Computed values

With DFT (r2SCAN), we obtain for Sn2In9ZnAg3Ni5 (space group P3m1, trigonal) a shear modulus of 39 GPa and an elastic modulus of 103 GPa.
With r²SCAN+rVV10, we obtain for Ra2Ba2O7 (space group C2/m, monoclinic) a shear modulus of 38 GPa and an elastic modulus of 97 GPa.
With DFT (PBEsol), we obtain for TaNi12Si3 (space group Im-3m) a shear modulus of 106 GPa and an elastic modulus of 276 GPa.
Calculations on the vanadium arsenide VAs (space group P63/mmc, hexagonal) with DFT (PBEsol) yield a shear modulus of 88 GPa and an elastic modulus of 222 GPa.
Calculations on SrRuO5 (space group P-1, triclinic) with DFT (r2SCAN) yield a shear modulus of 19 GPa and an elastic modulus of 51 GPa.
With DFT (r2SCAN), we obtain for MgNi2Au13CdIn (space group P3) a shear modulus of 26 GPa and an elastic modulus of 72 GPa.
Calculations on the tungsten iron arsenide WFeAs4 (space group P21/c, monoclinic) with DFT-LDA yield a shear modulus of 81 GPa and an elastic modulus of 207 GPa.
Calculations on ScNa3Ge2Se6 (space group P-31c, trigonal) with r²SCAN+rVV10 yield a shear modulus of 21 GPa and an elastic modulus of 52 GPa.
Calculations on La4Sb2O (space group I4/mmm, tetragonal) with r²SCAN+rVV10 yield a shear modulus of 32 GPa and an elastic modulus of 84 GPa.
With DFT (r2SCAN), we obtain for the thallium barium oxide Tl2Ba3O6 (space group I4/mmm, tetragonal) a shear modulus of 28 GPa and an elastic modulus of 75 GPa.
Calculations on Cr3Si5B (space group Cmcm) with DFT (r2SCAN) yield a shear modulus of 180 GPa and an elastic modulus of 421 GPa.
With r²SCAN+U, we obtain for the barium bismuth copper oxide Ba2BiCuO6 (space group Fm-3m, cubic) a shear modulus of 75 GPa and an elastic modulus of 188 GPa.
Calculations on the erbium gold oxide ErAuO2 (space group R-3m, rhombohedral) with DFT (r2SCAN) yield a shear modulus of 30 GPa and an elastic modulus of 84 GPa.
Calculations on TiWSiO4(PO4)2 (space group P-1) with r²SCAN+U+rVV10 yield a shear modulus of 42 GPa and an elastic modulus of 101 GPa.
Calculations on the lanthanum molybdenum oxide La12Mo11O36 (space group P-1, triclinic) with r²SCAN+U yield a shear modulus of 63 GPa and an elastic modulus of 166 GPa.
With DFT (r2SCAN), we obtain for PdSn (space group Pnma) a shear modulus of 40 GPa.